Calculated properties

r²SCAN gives B2 Ba1 Ga2 S7 (R32) a formation energy of -0.9 eV/atom. GGA-PBEsol predicts that Sb4 Sc5 Se1 (Immm) has a density of states within about 0.2 eV of the Fermi level of 0.272 states/eV per atom. LDA gives Cl3 Ge1 H4 N1 (R3) a calculated band gap of 2.0 eV. HSE12s predicts that simple cubic barium bismuth oxide (under an applied pressure of 4 GPa) has a density of states within about 0.2 eV of the Fermi level of 0.117 states/eV per atom. rev-vdW-DF2 predicts that TaRh2Al (P4/mmm) (-3% uniaxial strain along [110]) has a volume of 14 Å³/atom. DD-PBE0 predicts that Br4 Cs1 Li2 Rb1 (Imm2) has a calculated band gap of 6.9 eV. HSE gives F4 O5 Pb3 Ti2 (I4/mmm) (under an applied pressure of 8 GPa) a calculated smallest direct gap of 3.128 eV. r2SCAN+rVV10 gives Ba4 Pt1 (Pm-3m) (biaxially strained by +0.75% in the (001) plane) a density of states within about 0.2 eV of the Fermi level of 0.741 states/eV per atom, an energy relative to the unstrained cell of 0.684 meV/atom and a mean in-plane stress, positive in tension of 0.279 GPa. MS-B86bl gives Ga1 Ni1 Pt2 (P4/mmm) a formation energy of -0.5 eV/atom. BEEF-vdW gives Al4 In1 Rh5 (P4/mmm) a density of states within about 0.2 eV of the Fermi level of 0.277 states/eV per atom. rVV10 predicts that C8H28F6N2O4V2 (P-1) (at 1 GPa) has a volume of 8 Å³/atom. LDA gives MgSiO3 (magnesium metasilicate) (P21/c) (biaxially strained by +3% in the (100) plane) a mean electron effective mass of 0.43 m_e. r²SCAN gives Ge1 Si3 Sn6 (R3m) (remark: doubtful: the k-mesh, or the interpolation on it, may be too coarse) a density of states within about 0.2 eV of the Fermi level of 0.090 states/eV per atom. PET-OMAD-S (machine-learned potential) gives SnPb6Si (Amm2) a shear modulus (Hill average) of 7.18 GPa, a Young's modulus (Hill average) of 20.22 GPa, a Poisson's ratio (Hill average) of 0.408, a longitudinal speed of sound in a polycrystal of 2.123 km/s, a transverse speed of sound in a polycrystal of 0.835 km/s and an elastic Debye temperature of 92.76 K. SevenNet-l3i5 (machine-learned potential) predicts that Cl6 Pd1 Sr1 (R-3) has a bulk modulus of 19 GPa. r²SCAN predicts that Bi1 Ge1 I6 K1 (P312) has a formation energy of -0.9 eV/atom.